| crystal | symmetry | method | bulk modulus K [GPa] |
|---|---|---|---|
| triclinic FeSi₁₅H₁₄ | #1 | r2SCAN meta-GGA | 25 |